DFT results

compound  space group  theory  calculated offset of the absorption onset above the band gap [eV]  optical absorption edge at 10 μm⁻¹ (direct transitions only) [eV]  α_dir(589 nm) [per μm]  maximum theoretical PV efficiency for a 0.5-micrometer-thick absorber (direct absorption only) [%]
CeMoO4Br  Pc  r2SCAN+U shifted to the HSE06 gap  0.09  5.00  0.00  5.5
LaPdIrO6  P-31c  r2SCAN shifted to the HSE06 gap  0.08  1.60  11  22.0
Fr2Mg2Te3  C2/m  r2SCAN+rVV10 shifted to the HSE06 gap  0.73  3.60  0.00  7.0
KRa2BiO5  Immm  r2SCAN shifted to the HSE06 gap  0.40  3.53  0.00  4.1
Rb3InSb2  Ibam  r2SCAN+rVV10 shifted to the HSE06 gap  0.17  1.75  13  28.0
BaCaBiBr  R-3m  r2SCAN+rVV10 shifted to the HSE06 gap  0.12  2.72  0.00  10.5
K2TaBr6  P21/c  r2SCAN+rVV10 shifted to the HSE06 gap  0.12  1.37  0.00  11.5
LiAg2CeCl8  P2/m  r2SCAN+rVV10 shifted to the HSE06 gap  0.07  0.35  24  3.2